| crystal | space group | theory | remark | result |
|---|---|---|---|---|
| O3-ScNaO2 | - | G0W0 with the Bethe-Salpeter equation (from r2SCAN) | estimated for the indirect exciton, with the direct one at 6.37 eV | calculated optical gap by G0W0 and the Bethe-Salpeter equation 5.67 eV |
| orthorhombic SnZnN2 | Pna21, no. 33 | G0W0 with the Wannier-Mott model (from r2SCAN) | with the binding by the Wannier-Mott model | calculated optical gap by G0W0 and the Bethe-Salpeter equation 1.25 eV; energy of the lowest direct exciton by G0W0 and the Bethe-Salpeter equation 1.25 eV |